Computed values

1. (001) CrCu8 surface in I4/mmm, thickness t = 3.6 Å: HSEsol (remark: doubtful: it includes the strain energy of another functional's geometry) surface energy σ 1.60 J/m2
2. (100) Ga2STe2 surface in Imm2, thickness t = 12.3 Å: HSEsol+SOC (remark: doubtful: it includes the strain energy of another functional's geometry) surface energy σ 0.36 J/m2
3. (100) Ru3Rh surface in Imm2, thickness t = 4.0 Å: DFT (PBEsol) surface energy σ 3.44 J/m2
4. (110) Mg3Au2In surface in P4/mmm, thickness t = 9.4 Å: PET-MAD-S 1.6 (machine-learned potential) surface energy σ 0.82 J/m2
5. Nb2TiMoC4 in I-4m2, (100) surface, 8.8 Å film: HISS (remark: doubtful: it includes the strain energy of another functional's geometry) surface energy σ 1.59 J/m2
6. (100) Ag3In surface in I4/mmm, thickness t = 4.2 Å: DFT-LDA (remark: doubtful: it includes the strain energy of another functional's geometry) surface energy σ 1.12 J/m2
7. (101) Au4Cu surface in I4/mmm, thickness t = 5.7 Å: DFT (PBEsol) surface energy σ 1.06 J/m2 [measured: Cu0.2Au0.8 (alloy): mean surface energy = 1.14 J/m² (1123 K)]
8. (11-20) SrPb2Te3 surface in P-3m1, thickness t = 9.2 Å: hybrid DFT (HSE06) surface energy σ 0.33 J/m2
9. CoPd4Al5 in P4/mmm, (101) surface, 8.7 Å film: hybrid DFT (HSE06) (remark: doubtful: it includes the strain energy of another functional's geometry) surface energy σ 1.96 J/m2
10. SrSiV2O8 in P-3, (11-20) surface, 7.9 Å film: HISS (remark: doubtful: it includes the strain energy of another functional's geometry) surface energy σ 2.89 J/m2
11. AgInSTe in Cc, (010) surface, 4.3 Å film: hybrid DFT (HSE06) surface energy σ 0.27 J/m2
12. (110) MgYPdAg surface in F-43m, thickness t = 16.8 Å: r²SCAN+D3(BJ) surface energy σ 1.28 J/m2